Simulation summary

* cluster of 4 Mg atoms on adsorbate-free Si(100) in the p(2×2) buckled-dimer reconstruction, lowest form found, unreacted with the surface: rev-vdW-DF2 (remark: the same calculation in r2SCAN+rVV10 missed its lab check) formation energy per metal atom (reference: bulk metal) -0.37 eV, cohesive energy per atom of the adsorbed cluster, including its bonding to the surface, vs. free atoms (positive = bound) 1.74 eV, splitting energy into 2-atom + 2-atom adsorbed clusters 0.72 eV